PET-OMAD-S+D3(BJ) (machine-learned potential) run on trigonal InAlPAs (#156), -3% uniaxial deformation along [1-100] finished: energy relative to the unstrained cell = 5.242 meV/atom, uniaxial stress, positive in tension = -2.365 GPa